Simulation summary

Si₃Ge₂Sn [P3m1], point defect Ga_Si (next to 1 Ge and 3 Si), substitution level 1/12 / GGA-PBE / computed gap between filled and empty levels 0.000 eV